First-principles data

Ti₃Cu₄Al₂ [P3̄m1] / r²SCAN (remark: the magnetic order is undecided) / maximum on-site magnetic moment 0.72 Bohr magnetons / volume magnetization μ_0M 0.00 T / spin polarization ratio at the Fermi energy (absolute value) 0.00 % / energy of the lowest non-ferromagnetic order relative to the ferromagnetic state -2 meV per magnetic atom
CrNbO₅ [P4/n] / r2SCAN+U+rVV10 / maximum on-site magnetic moment 0.85 Bohr magnetons / volume magnetization μ_0M 0.13 T / spin polarization ratio at the Fermi energy (absolute value) 100 % / energy of the lowest non-ferromagnetic order relative to the ferromagnetic state 11 meV per magnetic atom